When the Fe4Ta4Si7(110) surface (I4/mmm) (Si (out of 3 Si) termination above 4 Fe) is calculated with DFT-r2SCAN, the E_vac − E_F is 4.70 eV. When interstitial hydrogen in AlZn2AgTe4 (I-42m) is calculated with r2SCAN+rVV10 with HSE06 band edges, the trap level E_t − E_v (+/-) is 0.90 eV and the trap depth E_c − E_t (+/-) is 1.18 eV. We ran DFT-HSE06 on the V3Ga2MgO8(100) surface (C2/m) (Ga termination above MgVO4, from the bulk band edges) and found that its IP is 4.90 eV. When S on P's site in Ca3Si8P14 (P21/c) (site 4e at 0.41 0.1 0.29, in the growth that favours it most) is calculated with r2SCAN with HSE06 band edges (remark: further charges may be stable), the defect formation energy ΔH_D,q (q = +1, E_F = E_V) is 1.03 eV, the defect formation energy ΔH_D,q (q = 0, E_F = E_V) is 2.05 eV and the defect formation energy ΔH_D,q (q = -1, E_F = E_V) is 3.02 eV.